Computed values

The (0001) surface of rhombohedral Bi in R-3m (7.8 Å film) was studied in PBEsol+SOC, where its DOS near EF (about ±0.2 eV) equals 0.188 states/eV per atom. Li7AgAuN3 in R3m, rhombohedral was studied in r2SCAN (remark: doubtful: it includes the strain energy of another functional's geometry), where its ΔH_mix relative to Li7Ag2N3 (R-3m) and Li7Au2N3 (R-3m) equals -2.806 meV atom⁻¹. A sheet of Re3S4Cl in P-1, triclinic (1L) was studied in PBE+D3(BJ), where its energy of cleavage equals 0.4 J/m^2. Within MS2, an alpha-Ta(110) slab (21.1 Å slab) (remark: doubtful: it includes the strain energy of another functional's geometry) is found to have a surface energy per unit area of 2.6 J/m^2. In experiments on Ta (bcc, Im-3m), the mean surface energy is 2.8 J/m². Within PET-OMAD-S (machine-learned potential), ZrW2TiC4 in C2/m, monoclinic is found to have a minimum optical phonon frequency ω_min at the Γ point (imaginary modes negative) of 121.5 cm-1. Within PBEsol, a substitutional iridium impurity at the osmium site (IrOs) in ThOs2B2 in Fddd, orthorhombic (25% Ir doping) is found to have a DOS near EF (about ±0.4 eV) of 0.430 states/eV per atom. A substitutional gallium impurity at the aluminum site (GaAl) (next to 6 Al, 3 Hf and 3 Nb) in HfNb3Al2C2 in P3m1, trigonal (25% Ga doping) was studied in BLYP, where its DOS near EF (about ±0.4 eV) equals 0.369 states/eV per atom. MgZnO2 in R-3m was studied in vdW-DF-C09, where its theoretical largest gap near EF equals 2.413 eV and its theoretical ε(lowest unoccupied) − ε(highest occupied) equals 2.413 eV. When Mg0.5Zn0.5O (alloy) is measured, the band gap is 4.5 eV (film, metastable solid solution). Bi substituting for Ti in Ti2HfCN2 in Immm (under -0.8% of biaxial strain in the (100) plane (on the ordered crystal's own axes), 25% Bi) was studied in PBE, where its DOS near EF (about ±0.4 eV) equals 0.329 states/eV per atom. Within PBE, B substituting for Ge (site 1 of 2) in Ge3Si3N8 in C2 (1 in 6) is found to have a net spin magnetic moment per cell of 1 Bohr magnetons and a highest spin moment of any atom of 0.080 Bohr magnetons. Within PBE, a PbSiGe2(010) slab in Cm, monoclinic (6.3 Å slab) is found to have a WF of 4.2 eV. Within WC, the (010) surface of InSb in Pmmn (9.1 Å film) is found to have a DOS near EF (about ±0.2 eV) of 0.714 states/eV per atom.